DD-r²SCANH with spin-orbit coupling gives Rb2LiVS4 [Fddd] an excess of the least direct gap over the band gap by DD-r2SCANH of 0.00 eV.